Simulation summary

We ran PBE+D3(BJ) on ordered Sb2Se1.5S1.5 [Pmn21] (-1.6% biaxial strain in the (010) plane) (remark: doubtful: the k-points may have missed a band edge, or a crossing of bands) and found that its electron effective mass m* is 0.41 m₀. When Ga1 Sb2 Sc1 [P3m1] is calculated with PBE, the electron effective mass m* is 0.61 m₀.